DFT results

When Pb(111) bonded to anatase-structured TiO2(101) is calculated with r2SCAN+rVV10 with HSE06 band edges, the n-type SBH is 0.24 eV. When ZnGa2Te4(100) covered by YPt2(100) is calculated with r2SCAN+rVV10 with HSE06 band edges (remark: this method failed a lab check: a barrier's change between two metals on one substrate), the n-type SBH is 0.86 eV and the p-type SBH is 0.68 eV. When a PbGe0.75Ti0.25O3/LaSc0.75Al0.25O3 heterostructure, strained to CaZr0.75Ti0.25O3 (001) is calculated with a dielectric-dependent hybrid + SOC (remark: this method failed a lab check: barrier for electrons), the conduction-band edge of the second layer above that of the first layer is 2.954 eV. When TaTe2(20-1) on Si2N2O(100) is calculated with r2SCAN+rVV10, the shortest interatomic distance across the interface is 2.07 angstrom. We ran r2SCAN+rVV10 with HSE06 band edges on an AlSb(110)/CuAlTe2(110) stack (remark: this method missed its lab check) and found that its conduction-band edge of the film above that of the substrate is -0.18 eV. When Fe dissolved in Co (hcp) at 500 K is calculated with DFT (r2SCAN), the grain boundary segregation free energy is -0.314 eV, the minimum segregation energy is -0.314 eV and the misfit volume ΔV is 1.346 Å3. We ran r2SCAN+rVV10 on Ta2C(01-11) on WN(10-10) and found that its work of interfacial separation is 3.01 J m-2, its shortest interatomic distance across the interface is 2.07 angstrom and its contact potential difference V_CPD is -0.60 eV. When Sn(100) on Cs2PtC2(10-10) is calculated with r2SCAN+rVV10 (remark: this method failed a lab check: work of separation), the work of interfacial separation is 0.37 J m-2. We ran r2SCAN+rVV10 on P41212 TeO2(110) on P-3m1 Nd2O2S(0001) and found that its work of interfacial separation is 0.67 J m-2, its shortest interatomic distance across the interface is 2.35 angstrom and its interface dipole (ID) is 0.37 eV. We ran r2SCAN+rVV10 on Fm-3m NdTe(100) on Pm-3m K3OI(100) and found that its shortest interatomic distance across the interface is 2.07 angstrom and its interface dipole (ID) is 1.90 eV. When HoMg(110) on Ge2Sb2Te5(0001) is calculated with r2SCAN+rVV10, the shortest interatomic distance across the interface is 2.67 angstrom and the interface dipole (ID) is -0.49 eV. When 4H-SiC with an a-Ga0.6Si0.4O1.24N0.31 overlayer is calculated with r2SCAN with hybrid band edges (remark: a learned potential made the glass), the valence-band edge of the semiconductor above that of the insulator is 1.599 eV. When YScO3(110) on tetragonal MoO2(100) is calculated with r2SCAN+rVV10 (remark: this method missed its lab check), the optical dielectric constant of the film along the surface normal is 4.36. We ran r2SCAN with hybrid band edges on 4H-SiC with an a-AlLaO3 overlayer (remark: a learned potential made the glass; this method failed a lab check: barrier for electrons) and found that its conduction-band edge of the insulator above that of the semiconductor is 0.792 eV. We ran r2SCAN with HSE06 band edges on the ZrNi2Si2/GaAs(001) interface (remark: this method failed its lab check) and found that its n-type SBH is 0.75 eV and its p-type SBH is 0.48 eV. When Pd(111) bonded to diamond-structured C(110) is calculated with r2SCAN+rVV10 (remark: this method failed its lab check), the work of separation (WoS) is 4.26 J m-2, the min(W_sep, 2γ_metal) is 3.78 J m-2 and the contact angle θ is 0 deg. In experiments on Pd on C (graphite), the work of adhesion is 2.5 J/m² (1833 K, liquid metal, contact angle). When the ScB12/diamond(111) interface is calculated with r2SCAN with HSE06 band edges (remark: this method failed its lab check), the n-type SBH is 4.71 eV and the p-type SBH is 0.58 eV. We ran r2SCAN+rVV10 on AuIn2(111)/PdS2 monolayer and found that its Wad (unrelaxed) is 0.540 J m-2, its interlayer distance is 2.441 angstrom, its work function Φ of the contact is 4.199 eV and its change in vacuum level upon adsorption of the 2D material is 0.302 eV. We ran r2SCAN with HSE06 band edges on crystalline Ir on amorphous HfSiO4 with 2 O/nm² between them (remark: a learned potential made the glass; doubtful) and found that its p-type SBH is 3.143 eV. We ran r2SCAN+rVV10 on InP(111)B on Sb2TeSe2(0001) and found that its work of interfacial separation is 0.43 J m-2 and its shortest interatomic distance across the interface is 3.19 angstrom. When TiAlN2(001) [rock salt (100)] on Bi2Te3(0001) is calculated with r2SCAN+rVV10 (remark: this method failed a lab check: work of separation), the work of interfacial separation is 0.94 J m-2. We ran r2SCAN+rVV10 on Aea2 Si2CN4(100) on Fm-3m SrF2(110) and found that its work of interfacial separation is 0.91 J m-2, its shortest interatomic distance across the interface is 1.67 angstrom and its interface dipole (ID) is 2.23 eV. We ran DFT (r2SCAN) on amorphous SiO2/largely crystalline HfO2 with a mixed oxide layer of 75% Ge and 25% Mg (remark: a learned potential made the glass) and found that its threshold voltage shift is -0.193 V, its thickness increase is 2.375 angstrom and its energy relative to the crystalline oxide, normalised per cation is 0.253 eV. We ran r2SCAN+rVV10 on CoSi2(110) on NiAl(110) and found that its work of interfacial separation is 3.09 J m-2, its shortest interatomic distance across the interface is 2.22 angstrom and its contact potential difference V_CPD is 0.07 eV. When an In0.3125Al0.6875As0.9375P0.0625/InP heterostructure, strained to InP (001) is calculated with HSE06 + SOC, the conduction-band edge of the second layer above that of the first layer is -0.505 eV, the valence-band edge of the first layer above that of the second layer is 0.158 eV, the theoretical band gap Eg of the first layer is 1.731 eV and the theoretical band gap Eg of the second layer is 1.384 eV. When Re(0001) on Hf-ended HfB2(0001) (aluminium diboride structure) is calculated with r2SCAN+rVV10, the work of separation (WoS) is 5.20 J m-2, the min(W_sep, 2γ_metal) is 5.20 J m-2, the contact angle θ is 51 deg and the interfacial distance is 2.45 angstrom. We ran r2SCAN+rVV10 on LaGa2(0001) on BiF3(100) (remark: this method failed a lab check: work of separation) and found that its work of interfacial separation is 3.44 J m-2. When tetragonal PbTiO3(100) on MgTe(11-20) is calculated with r2SCAN+rVV10, the work of interfacial separation is 0.82 J m-2, the shortest interatomic distance across the interface is 2.06 angstrom and the interface dipole (ID) is -1.73 eV. When 4H-SiC with an a-Ga0.6Lu0.4O1.5 overlayer is calculated with DFT (r2SCAN) (remark: a learned potential made the glass), the mass density of the insulator is 6.918 g/cm³ and the insulator ε∞ is 3.528. When P21/c As2Se3(010) on P21/m HfS3(001) is calculated with r2SCAN+rVV10 with HSE06 band edges, the valence-band edge of the film above that of the substrate is 0.87 eV and the conduction-band edge of the film above that of the substrate is 0.90 eV. When Ag(001) on GaN(10−10) (wurtzite structure) is calculated with r2SCAN+rVV10 with HSE06 band edges, the n-type SBH is 1.41 eV. When Ag on GaN is measured, the Schottky barrier for electrons is 0.95 eV ((01-10) face, UHV-cleaved surface, secondary electron threshold). When BaCu2S2(001) covered by ScGe2(010) is calculated with r2SCAN+rVV10 with HSE06 band edges (remark: this method failed a lab check: a barrier's change between two metals on one substrate), the n-type SBH is 0.79 eV and the p-type SBH is 1.24 eV.